Simulation summary

compound & space group & system & theory & remark & energy of substitution [eV] \\
\hline
GaAlBN$_{3}$ & P2$_{1}$, monoclinic & boron-site zinc, 1/6 substitution & DFT (PBEsol) & - & 4.33 \\
MgTi$_{3}$C & Pm-3m, cubic & point defect $\mathrm{Ag_{Mg}}$, sublattice concentration 1/7 & DFT (PBEsol) & - & -0.31 \\
calcium titanate-type magnesium aluminate & - & point defect $\mathrm{Mn_{Mg}}$, sublattice concentration 1/6 & r2SCAN meta-GGA & doubtful: two programs disagree under PBEsol & 2.31 \\
C15 Laves phase TaV$_{2}$ & - & point defect $\mathrm{Nb_{Ta}}$, sublattice concentration 1/8 & r²SCAN+rVV10 & - & 0.20 \\
Y$_{6}$PdIn$_{2}$ & P-62m, hexagonal & point defect $\mathrm{Lu_{Y}}$ (14-fold site), sublattice concentration 1/18 & r2SCAN meta-GGA & - & -0.01 \\
Sr2CuGa & R3m & Na substituting for Sr (site 1 of 2), 1 in 14 & r²SCAN+D3(BJ)-ATM & doubtful: it includes the strain energy of another functional's geometry & 0.78 \\
Ga$_{2}$SeTe$_{2}$ & Cm, monoclinic & point defect $\mathrm{Sb_{Te}}$, sublattice concentration 1/14 & rSCAN & doubtful: it includes the strain energy of another functional's geometry & 1.28 \\
BaSn$_{2}$Ge$_{2}$ & I4/mmm, tetragonal & point defect $\mathrm{Sr_{Ba}}$, sublattice concentration 1/5 & r²SCAN+SOC & - & 0.56 \\
TiTaC$_{2}$ & P2/m, monoclinic & substitutional vanadium on the Ti site (site 2 of 2), sublattice concentration 1/6 & r2SCAN meta-GGA & - & 1.37 \\
SrSnGeO$_{5}$ & C2/c, monoclinic & point defect $\mathrm{Pb_{Sn}}$, sublattice concentration 1/4 & r²SCAN+rVV10+SOC & - & 3.07 \\
Ir2NiGa & Fm-3m & Pt substituting for Ir, 1 in 16 & optB88-vdW & doubtful: it includes the strain energy of another functional's geometry & -0.35 \\
Cu$_{2}$CdSnSSe$_{3}$ & Cm, monoclinic & point defect $\mathrm{Cl_{Se}}$ (site 2 of 2), sublattice concentration 1/12 & MACE-MPA-0 (machine-learned potential) & - & -0.20 \\
Zn$_{2}$Sn$_{2}$PAs$_{3}$ & C2, monoclinic & point defect $\mathrm{Ge_{P}}$, sublattice concentration 1/4 & PET-MAD-S 1.6+D3(BJ) (machine-learned potential) & - & 1.18 \\
Mn5Si3-type Zr$_{5}$Si$_{3}$ & P6$_{3}$/mcm, hexagonal & point defect $\mathrm{Mo_{Zr}}$ (8-fold site), sublattice concentration 1/20 & MACE-MPA-0 (machine-learned potential) & - & 0.44 \\
ZrTi$_{2}$Nb$_{2}$N$_{5}$ & I4mm, tetragonal & point defect $\mathrm{C_{N}}$ (next to 5 Ti and 1 Zr), sublattice concentration 1/25 & DFT (PBEsol) & - & 1.60 \\
YAgZrS$_{4}$ & Imma, orthorhombic & point defect $\mathrm{Br_{S}}$ (next to 1 Ag, 2 Y and 1 Zr), sublattice concentration 1/16 & SevenNet-l3i5 (machine-learned potential) & - & -0.15 \\
Cu2SiSSe2 & Cmc21 & Al substituting for Si, 1 in 6 & HSE06 hybrid DFT & doubtful: it includes the strain energy of another functional's geometry & -0.81 \\
Cs$_{2}$PdH$_{2}$ & Pnnm, orthorhombic & point defect $\mathrm{Pt_{Pd}}$, sublattice concentration 1/6 & DFT-LDA & doubtful: it includes the strain energy of another functional's geometry & -0.25 \\
zinc oxide (ZnO) & F-43m, cubic & point defect $\mathrm{Cd_{Zn}}$, sublattice concentration 1/16 & r2SCAN meta-GGA & - & 1.10 \\
Ta2VO6 & P42/mnm & P substituting for O (site 2 of 2), 1 in 24 & r²SCAN+rVV10 & not the ground state; doubtful: it includes the strain energy of another functional's geometry & 6.98 \\
Pd$_{2}$Sn & Pnma, orthorhombic & point defect $\mathrm{In_{Sn}}$, sublattice concentration 1/8 & r2SCAN meta-GGA & - & -0.22 \\
La$_{8}$CoCu$_{2}$ & C2/m, monoclinic & point defect $\mathrm{Cd_{Cu}}$, sublattice concentration 1/6 & DFT (PBEsol) & - & -0.04 \\
Zr2InN & P63/mmc & Bi substituting for In, 1 in 8 & r2SCAN meta-GGA & - & 0.61 \\
CaRuPd$_{2}$Ga$_{4}$ & R-3m, rhombohedral & point defect $\mathrm{Sr_{Ca}}$, sublattice concentration 1/4 & HSE06 hybrid DFT & - & -0.03 \\
Sc$_{8}$Ge$_{3}$BiTe$_{4}$ & R-3m, rhombohedral & point defect $\mathrm{Si_{Ge}}$, sublattice concentration 1/6 & DFT-LDA & doubtful: it includes the strain energy of another functional's geometry & 0.36 \\
platinum(II) sulfide (PtS) & P4$_{2}$/m, tetragonal & point defect $\mathrm{Ta_{Pt}}$ (site 1 of 3), sublattice concentration 1/16 & MS1 & doubtful: it includes the strain energy of another functional's geometry & 1.05 \\
delta′-dititanium nitride & - & point defect $\mathrm{Bi_{Ti}}$, sublattice concentration 1/20 & PET-OMAD-S (machine-learned potential) & - & 4.51 \\
Tl2PdCl3Br & Amm2 & Se substituting for Br, 1 in 4 & mBEEF & doubtful: it includes the strain energy of another functional's geometry & 1.84 \\
Pt$_{5}$Se$_{7}$Te$_{3}$ & P1, triclinic & point defect $\mathrm{Sb_{Te}}$ (site 3 of 3), sublattice concentration 1/6 & PET-OMat-S (machine-learned potential) & doubtful: it includes the strain energy of another functional's geometry & 0.12 \\
BaScCuSe$_{3}$ & P2$_{1}$/m, monoclinic & point defect $\mathrm{Br_{Se}}$ (next to 1 Cu and 2 Sc), sublattice concentration 1/12 & DFT (PBEsol) & - & 0.40 \\
InAl$_{5}$N$_{5}$As & P3m1, trigonal & point defect $\mathrm{S_{N}}$ (site 1 of 5), sublattice concentration 1/15 & DFT (PBEsol) & - & 1.83 \\
Cs$_{2}$PtF$_{4}$Cl$_{2}$ & I4/mmm, tetragonal & point defect $\mathrm{Ba_{Cs}}$, sublattice concentration 1/8 & MACE-MPA-0+D3(BJ) (machine-learned potential) & - & -3.24 \\